## HfMg2SiO6 (space group R3, rhombohedral)
PBE0@PBE results
theoretical largest gap near E_F: 7.629 eV
theoretical energy separation between the highest filled and lowest empty states: 7.629 eV

## AlGa2In2P5 (010) surface (space group Cm, monoclinic), thickness t = 7.9 Å
GGA-PBEsol results
E_surf: 0.78 J/m²

## Ir3Hf (space group Pm-3m, cubic)
GGA-PBEsol results
formation energy: -0.81 eV atom⁻¹

## Mg2GeHfO6 (space group R3), Ga substituting for Hf, 1 in 4
r²SCAN results
remark: doubtful
substitutional energy: 7.15 eV